{"compound": "NASICON-type AgTi2(PO4)3", "system": "(11-20)-oriented surface, outermost layer 4 O, subsurface P and 2 P, from the bulk band edges", "method": "HSE06 hybrid DFT", "electron affinity [eV]": 6.30}
{"compound": "SrV2O5", "space_group": "Pmmn, no. 59", "system": "(021)-oriented surface, outermost layer O, subsurface O and V, from the bulk band edges", "method": "r²SCAN+U", "electron affinity [eV]": 3.98}
{"compound": "stannite CuZn2GaS4", "system": "(110)-oriented surface, outermost layer Zn2S2, subsurface CuGaS2, from the bulk band edges", "method": "r2SCAN meta-GGA", "electron affinity [eV]": 3.90}
{"compound": "CrNbF6", "space_group": "I4/mmm, no. 139", "system": "(001)-oriented surface, outermost layer F, subsurface CrNbF4, from the bulk band edges", "method": "HSE06 hybrid DFT", "electron affinity [eV]": 3.60}